formula & symmetry & system & functional & remark & ΔV$_m$ along a [Å3] & Vineyard prefactor for migration along a [THz] & absolute value of the saddle-point imaginary phonon frequency for diffusion along a [THz] \\
\hline
YSi & Cmcm & Y-Si divacancy & DFT (r2SCAN) & not checked against measurements; a lower path may exist; uses lower magnetic states in which it wasn't relaxed & -4.1 & 380 & 3.6 \\